Simulation summary

crystal; case; theory; remark; log10[uptake rate on Cu(111) / uptake rate on Al2O3] at 150 °C
clean Cu(111) vs. amorphous Al2O3 with 7.2 OH/nm²; "initial uptake of isopropoxodimethylaluminium after the inhibitor (dimethylamino)trimethylsilane (100 Pa; a full layer wherever it stays), precursor at 10 Pa"; transition-state theory on optB88-vdW//r²SCAN+rVV10 (no better than guessing on published processes); "r2SCAN+rVV10 missed its lab check on sticking probabilities; first steps on ideal surfaces, not a film's selectivity; one patch of a glass that a learned potential made; the slab has a lower form; this approach missed its lab check on selectivity"; 5.9